Computed values

We ran r²SCAN+rVV10 on ZrSi2(021) [Cmcm] deposited on PtSb(10-10) [P63/mmc] and found that its work of separation W_sep is 1.83 J m⁻², its smallest cross-interface atomic separation is 2.31 Å and its work function of ZrSi2 minus that of PtSb is 0.24 eV.

When Cu(001) on a shcherbinaite-structured V2O5(001) substrate is calculated with r²SCAN+rVV10 (remark: this method failed a lab check: a work of adhesion's change between two substrates), the work of separation W_sep is 1.06 J m⁻², the adhesion work (no more than twice the surface energy of the metal) is 1.06 J m⁻² and the angle of contact is 118 degrees.

When BaZrO3(110) [Pm-3m] deposited on Mg2GeO4(110) [Fd-3m] is calculated with r²SCAN+rVV10, the work of separation W_sep is 3.28 J m⁻², the smallest cross-interface atomic separation is 1.77 Å and the interface dipole potential step ΔV is -1.22 eV.

We ran r²SCAN+rVV10 on Al(111) [Fm-3m] deposited on Dy(0001) [P63/mmc] and found that its work of separation W_sep is 2.66 J m⁻², its smallest cross-interface atomic separation is 2.91 Å and its work function of Al minus that of Dy is 0.70 eV.

We ran r²SCAN+rVV10 on Fe3Al(100) [Fm-3m] deposited on BaZrO3(100) [Pm-3m] (remark: this method failed a lab check: work of separation) and found that its work of separation W_sep is 2.68 J m⁻².

We ran r²SCAN+rVV10 on Zr(10-10) [P63/mmc] deposited on MnTe(10-12) [P63/mmc] (remark: this method failed a lab check: work of separation) and found that its work of separation W_sep is 2.28 J m⁻².

When YSi2(11-20) [P6/mmm] deposited on SmSI(0001) [R-3m] is calculated with r²SCAN+rVV10 (remark: this method failed a lab check: work of separation), the work of separation W_sep is 0.32 J m⁻².

We ran r²SCAN+rVV10 on Ar(100) [Fm-3m] deposited on Ga2O3(01-12) [R-3c] and found that its work of separation W_sep is 0.19 J m⁻², its smallest cross-interface atomic separation is 3.14 Å and its interface dipole potential step ΔV is -0.33 eV.

We ran r²SCAN+rVV10 on MgGeO3(110) [C2/c] deposited on SiC(110) [F-43m] and found that its work of separation W_sep is 2.39 J m⁻², its smallest cross-interface atomic separation is 1.68 Å and its interface dipole potential step ΔV is -0.08 eV.

We ran r²SCAN+rVV10 on AgMg(110) on Mo2C(111) (ζ-Fe2N structure) and found that its work of separation W_sep is 2.34 J m⁻², its adhesion work (no more than twice the surface energy of the metal) is 2.18 J m⁻², its angle of contact is 0 degrees and its interface spacing is 1.83 Å.

When In(101) [I4/mmm] deposited on ZnSnP2(101) [I-42d] is calculated with r²SCAN+rVV10 (remark: this method failed a lab check: work of separation), the work of separation W_sep is 1.02 J m⁻².

When C(0001) [P63/mmc] deposited on GeO2(100) [P42/mnm] is calculated with r²SCAN+rVV10 (remark: this method failed a lab check: work of separation), the work of separation W_sep is 0.32 J m⁻².

We ran r²SCAN+rVV10 on Pnma GeS(100) on R-3 YI3(0001) and found that its work of separation W_sep is 0.24 J m⁻², its smallest cross-interface atomic separation is 3.74 Å and its interface dipole potential step ΔV is 0.10 eV.

We ran r²SCAN+rVV10 on Nb5B6(010) [Cmmm] deposited on VH2(110) [Fm-3m] and found that its work of separation W_sep is 3.91 J m⁻², its smallest cross-interface atomic separation is 1.94 Å and its work function of Nb5B6 minus that of VH2 is 0.17 eV.

When HgCdTe2(100) [P-4m2] [zincblende (110)] deposited on SrO(100) [Fm-3m] is calculated with r²SCAN+rVV10, the work of separation W_sep is 0.41 J m⁻², the smallest cross-interface atomic separation is 2.22 Å and the interface dipole potential step ΔV is 2.00 eV.

When Na2PtO2(011) [Immm] deposited on BeO(10-10) [P63mc] is calculated with r²SCAN+rVV10, the work of separation W_sep is 0.76 J m⁻², the smallest cross-interface atomic separation is 1.65 Å and the interface dipole potential step ΔV is -1.83 eV.

We ran r²SCAN+rVV10 on Nb(110) on a fluorite-structured PbF2(110) substrate (remark: this method failed its lab check) and found that its work of separation W_sep is 1.08 J m⁻², its adhesion work (no more than twice the surface energy of the metal) is 1.08 J m⁻² and its angle of contact is 124 degrees.

We ran r²SCAN+rVV10 on K2SO4(100) [Pnma] deposited on Sb2Te3(0001) [R-3m] and found that its work of separation W_sep is 0.16 J m⁻², its smallest cross-interface atomic separation is 3.23 Å and its interface dipole potential step ΔV is -0.29 eV.

We ran r²SCAN+rVV10 on LaCu2(10-10) [P6/mmm] deposited on Ru2Si(001) [Pnma] and found that its work of separation W_sep is 3.37 J m⁻², its smallest cross-interface atomic separation is 2.36 Å and its work function of LaCu2 minus that of Ru2Si is -0.64 eV.

We ran r²SCAN+rVV10 on FeP2(010) [Pnnm] deposited on CsPbF3(110) [Pm-3m] and found that its work of separation W_sep is 0.53 J m⁻², its smallest cross-interface atomic separation is 2.03 Å and its interface dipole potential step ΔV is 1.77 eV.

We ran r²SCAN+rVV10 on NdHg(100) [Pm-3m] deposited on Cu2ZnSiTe4(001) [I-42m] (remark: this method failed a lab check: work of separation) and found that its work of separation W_sep is 2.33 J m⁻².

We ran r²SCAN+rVV10 on CuInTe2(110) [I-42d] deposited on AlSb(110) [F-43m] and found that its ideal work of separation is 1.21 J m⁻², its min. cross-interface atomic distance is 2.53 Å and its interfacial dipole shift is -0.04 eV.

We ran r²SCAN+rVV10 on P-421m AgYTe2(101) on P-3m1 La2O2Se(0001) and found that its work of separation W_sep is 0.82 J m⁻², its smallest cross-interface atomic separation is 2.05 Å and its interface dipole potential step ΔV is 1.11 eV.

We ran r²SCAN+rVV10 on MgAu(100) [Pm-3m] deposited on BaBr2(100) [Pnma] (remark: this method failed a lab check: work of separation) and found that its work of separation W_sep is 0.50 J m⁻².

We ran r²SCAN+rVV10 on ZnSiAs2(110) [I-42d] deposited on InGaP2(112) [P-4m2] [zincblende (110)], fit 3 and found that its ideal work of separation is 1.80 J m⁻², its min. cross-interface atomic distance is 2.28 Å and its interfacial dipole shift is 0.13 eV.

When CoSi2(110) [Fm-3m] deposited on YFeO3(100) [Pnma] is calculated with r²SCAN+rVV10 (remark: this method failed a lab check: work of separation), the work of separation W_sep is 2.14 J m⁻².

We ran r²SCAN+rVV10 on NiAl(110) [Pm-3m] deposited on AgGaS2(101) [I-42d] (remark: this method failed a lab check: work of separation) and found that its work of separation W_sep is 1.42 J m⁻².

When AlInAs2(100) [P-4m2] [zincblende (110)] deposited on AgInS2(110) [I-42d], fit 2 is calculated with r²SCAN+rVV10, the ideal work of separation is 1.54 J m⁻², the min. cross-interface atomic distance is 2.28 Å and the interfacial dipole shift is -0.06 eV.

We ran r²SCAN+rVV10 on TaBO4(100) [I41/amd] deposited on PbTiO3(110) [Pm-3m] and found that its work of separation W_sep is 2.15 J m⁻², its smallest cross-interface atomic separation is 2.02 Å and its interface dipole potential step ΔV is 1.46 eV.

When Ga(010) on Ta-ended TaN(10−12) (tungsten carbide structure) is calculated with r²SCAN+rVV10, the work of separation W_sep is 3.27 J m⁻², the adhesion work (no more than twice the surface energy of the metal) is 2.64 J m⁻², the angle of contact is 0 degrees and the interface spacing is 1.10 Å.

When SmRh(100) [Pm-3m] deposited on BaTe(100) [Fm-3m] is calculated with r²SCAN+rVV10 (remark: this method failed a lab check: work of separation), the work of separation W_sep is 1.54 J m⁻².

When CoAl(110) on an anti-CdI2-structured Nb2C(01−11) substrate is calculated with r²SCAN+rVV10, the work of separation W_sep is 3.56 J m⁻², the adhesion work (no more than twice the surface energy of the metal) is 3.56 J m⁻², the angle of contact is 71 degrees and the interface spacing is 2.02 Å.